Calculated properties

crystal & symmetry & case & functional & remark & result \\
\hline
bond cleavage in CH3CH2OH* yielding CH3CHOH* and H* on the (0001) facet of Ru after preadsorption of 1.9 C5H4Et per nm² & - & 1.59 nm² of surface per periodic cell & harmonic transition-state theory on RPBE//rev-vdW-DF2 & - & common logarithm of the rate constant of the back reaction in s⁻¹ per site, at 300 °C and unit coverages 0.8; log10 of the reactive sticking probability at 300 °C, assuming no blocking by the layer -18.7 \\
OH-terminated amorphous HfO2 (6.7 OH nm⁻²) & - & reaction O-[C3H9Si]* + Hf(NMe2)4 → O-Hf(NMe2)3* + [C3H9Si]NMe2 (Hf(NMe2)4 = tetrakis(dimethylamido)hafnium) at a full inhibitor layer of (diethylamino)trimethylsilane (bound by SiMe3(NEt2) + H* → SiC3H9* + C4H11N; 2.5 per nm²), 1.19 nm² surface unit cell, gas-phase pressure of 10 Pa & transition-state theory on rev-vdW-DF2//r²SCAN+rVV10 & not checked against measurements; an unconfirmed saddle; one patch of a glass that a learned potential made; other bonds change too; with estimated vibrations & log10(r_net / s⁻¹) per site at 150 °C, competing reactions neglected -22.3; log10(r_net / s⁻¹) per site at 250 °C, competing reactions neglected -19.5; log10(r_net / s⁻¹) per site at 350 °C, competing reactions neglected -17.6 \\
Σ31 (651)[-111] symmetric tilt grain boundary in fcc Ir & - & - & RPBE & not checked against measurements & work of separation per unit area 3.65 J m⁻² \\
cyclo[C(CHCH3)CHCHCHCH]* + O* → cyclo[C(CHCH2)CHCHCHCH]* + OH* on Rh(111) & - & - & RPBE//rev-vdW-DF2 & - & ETS − EIS, with the reactants adsorbed separately as the initial state 1.52 eV \\
amorphous indium gallium zinc oxide with an atomic ratio of In:Ga:Zn = 1:4:1 & - & O atom (bonded to 3 Ga; 3.79 Å from the defect) (the 2nd highest in shift of 3 such) at interstitial H (charge -1; as a hydroxyl; nearest metals Ga at 2.4 Å, In at 2.4 Å, Ga at 2.6 Å, Ga at 2.7 Å and Ga at 3.3 Å) & r2SCAN & not checked against measurements; a learned potential made the glass; metals trap two of the electrons, and in HSE06 such forms are almost never as stable as charge +1; includes a lasting rearrangement of the glass; without the cell's charged background, about 0.2 eV higher per unit of positive charge; with the core hole its sign may differ & O 1s BE shift (initial state only) vs. mean O BE of the defect-free film -0.01 eV; O 1s binding energy shift without final-state effects, relative to the same atom in the absence of the defect -0.17 eV \\
diamond cubic Si & Fd-3m & interstitial Nb, in its lowest form at each charge & DD-r²SCAN & - & lowest principal value of the force dipole tensor at defect charge q = 0 (positive when it dilates the crystal) 4.2 eV; median of the three elastic dipole tensor eigenvalues for the defect with charge 0 (positive when the crystal tends to expand) 4.2 eV; largest eigenvalue of the defect force-dipole tensor at charge 0 (positive when the defect expands the lattice) 5.7 eV \\
amorphous InGaZnO4 cooled from the melt at 3 K/ps & - & O atom (bonded to 1 Ga and 3 Zn; 3.45 Å from the defect) at an O vacancy holding two H (charge +2; as one H on metal and a hydroxyl; the missing O was bonded to 2 In and 1 Zn; nearest metals In at 2.1 Å, Zn at 2.1 Å, In at 2.2 Å, Ga at 2.9 Å and Zn at 3.4 Å) & r2SCAN & not checked against measurements; a learned potential made the glass; without the cell's charged background, about 0.2 eV higher per unit of positive charge; with the core hole its sign may differ & O 1s BE shift (initial state only) vs. mean O BE of the defect-free film 0.65 eV; O 1s binding energy shift without final-state effects, relative to the same atom in the absence of the defect -0.06 eV \\
initially bare bixbyite In2O3(111) surface at an adsorbed HBr coverage of 10.1 nm⁻² & - & simulation cell with a 1.78 nm² cross-section parallel to the surface & HSE06//r²SCAN+rVV10 & a rebuilt layer, which a real surface needn't reach & E_VBM − E_vac for the upper half of the slab -7.89 eV; vacuum-referenced CBM projected on the upper half of the slab -4.87 eV \\
amorphous WO3 with 4.1 OH per nm² (a model of tungsten's native oxide) & - & tricarbonyl(trimethylenemethane)ruthenium adsorbed on a full inhibitor layer of acetic acid (bound by AcOH + OH* → C2H3O2* + H2O; 3.4 per nm²), less one molecule per cell,, 1.46 nm² cell & HSE06-D3(BJ)//r²SCAN+rVV10 & not checked against measurements; one patch of a glass that a learned potential made & molecular ΔE_ads (negative for binding) -0.90 eV \\
reaction Mo((CH3)3CN)2(N(CH3)2)* → Mo((CH3)3CN)2* + N(CH3)2* on Mo(110) & - & - & rev-vdW-DF2 & - & TS Mo···N distance (bond cleavage) 2.65 Å; abs(ν_imag) at the TS, rigid slab 228 1/cm; net QTAIM charge on the adsorbate in the transition state -1.61 e; ΔZPE‡ (forward) -0.03 eV \\
gas-phase ligand exchange Pt(CH3)3Cp + AlH3 → PtH(CH3)3 + AlH2Cp & - & - & r²SCAN-D4//ωB97X-D3(BJ) & not checked against measurements; one step's saddle wasn't found in DFT & H(TS) − ΣH(isolated starting reactants) at 298 K for step 1 of 2 on the singlet path -8.0 kJ mol⁻¹ \\
gaseous SiF3(NiPr2) & - & name: (diisopropylamino)trifluorosilane & binary-encounter-Bethe (BEB) theory on Hartree-Fock orbitals with an ωB97M-V threshold & not checked against measurements & total ionisation cross section σ_ion for 70 eV electrons 21.1 Å²; total ionisation cross section σ_ion for 100 eV electrons 21.3 Å²; total ionisation cross section σ_ion for 200 eV electrons 17.8 Å²; total ionisation cross section σ_ion for 500 eV electrons 10.9 Å²; total ionisation cross section σ_ion for 1000 eV electrons 6.70 Å² \\
gas-phase dissociative ionization e⁻ + SeH(NEtMe) → SeH⁺ + NEtMe + 2 e⁻ & - & - & r²SCAN-D4//ωB97X-D3(BJ) & not checked against measurements & 0 K thermochemical threshold energy 11.62 eV \\
clean (111) facet of Cu & - & reaction SiMe2(nBu)(NMe2) → SiMe2(nBu)* + NMe2* (SiMe2(nBu)(NMe2) = butyl(dimethylamino)dimethylsilane), 1.48 nm² surface unit cell, gas-phase pressure of 10 Pa & transition-state theory on r²SCAN+rVV10 & this method missed its lab check on sticking probabilities; the product can fall back, so it assumes a further step that takes 1 s; with estimated vibrations & log10(r_net / s⁻¹) per site at 150 °C, competing reactions neglected -9.9; log10(r_net / s⁻¹) per site at 250 °C, competing reactions neglected -8.6; log10(r_net / s⁻¹) per site at 350 °C, competing reactions neglected -9.4; log10(r_net / s⁻¹) per site at 450 °C, competing reactions neglected -10.4 \\
loss of OH⁺ from gaseous TaCl4(OH)⁺ to leave neutral TaCl4 & - & - & ωB97M-V//ωB97X-D3(BJ) & not checked against measurements & ΔE_diss(0 K) 7.23 eV \\
α-GeTe & - & Y on the Ge site & DD-RSH-CAM & - & Y–Te nearest-neighbour bond length for charge +1 3.05 Å; displacement of Y from the lattice site in charge state +1 0.33 Å \\
CH3NC(CH3)NCH2 on the (111) surface of nickel & - & - & detailed balance with unit sticking on optB88-vdW//rev-vdW-DF2 & the same calculation in rev-vdW-DF2 missed its lab check on binding energies & desorption rate constant at 200 °C, log10(k/s⁻¹) -8.2; desorption rate constant at 300 °C, log10(k/s⁻¹) -3.5; desorption rate constant at 400 °C, log10(k/s⁻¹) -0.3 \\
monoanion [AsCl4]⁻ in water solution & - & distorted seesaw, singlet & ωB97M-V/SMD//B3LYP-D4 with no outer waters & - & As charge in Knizia's intrinsic atomic orbital scheme 0.92 e; mean IAO partial charge on the Cl ligands -0.48 e \\
an isolated pair of neutral Rb and Y atoms & - & lowest electronic state found, relative to the separate atoms & scalar-relativistic LDA & not checked against measurements & pair potential V(r) at r = 0.3 Å 9090.2 eV; pair potential V(r) at r = 0.35 Å 6071.5 eV; pair potential V(r) at r = 0.4 Å 4230.9 eV; pair potential V(r) at r = 0.45 Å 3084.4 eV; pair potential V(r) at r = 0.5 Å 2249.6 eV; pair potential V(r) at r = 0.6 Å 1210.0 eV \\
amorphous indium gallium zinc oxide with an atomic ratio of In:Ga:Zn = 2:1:1 & - & metal atom (of those within 4 Å) whose 1s level changes most at an O vacancy (charge +2) & r2SCAN & such values missed their lab check; a learned potential made the glass; some sites include a lasting rearrangement of the glass & ⁷¹Ga QCC magnitude (C_Q), avg. of 4 sites where the metal is Ga 26.9 MHz; smallest magnitude of the ⁷¹Ga quadrupole coupling constant C_Q over 4 sites where the metal is Ga 12.1 MHz; highest gallium-71 quadrupolar coupling magnitude C_Q across 4 sites where the atom is gallium 39.6 MHz; standard deviation (1σ) of the magnitude of the ⁷¹Ga quadrupolar coupling constant C_Q over 4 sites where that atom is Ga 14.1 MHz \\
Sc/P co-substituted Pca2₁ Hf0.5Zr0.5O2 (Sc on 3.12% of cation sites, P on 3.12% of cation sites) & - & σ = 0, single SQS configuration, Hf15Zr15ScPO64 & r²SCAN+rVV10 & - & ρ 7.953 g cm⁻³; effective IR-active phonon frequency 306 1/cm \\
polar dissociation of an isolated CBrI molecule to CI⁺ and Br⁻ by electron impact & - & - & PBE0-D3(BJ)//ωB97X-D3(BJ) & not checked against measurements & 0 K thermochemical threshold energy 8.24 eV \\
the reaction Al(CH3)2(Cp)* → Al(CH3)(Cp)* + CH3* on Al/Rh-terminated RhAl(110) & - & - & rev-vdW-DF2 & - & TS Al···C distance (bond cleavage) 3.23 Å; abs(ν_imag) at the TS, rigid slab 89 1/cm; net QTAIM charge on the adsorbate in the transition state -0.14 e; ΔZPE‡ (forward) -0.04 eV \\
W & Im-3m & Br trapped at a vacancy, Br next to 14 W, including the vacancy's formation, Br taken from Br2 gas & RPBE on rescaled r²SCAN geometries & not checked against measurements & energy of solution ΔE_sol (ZPE not included) 4.85 eV; ΔE_sol (with r2SCAN ZPE correction) 4.86 eV \\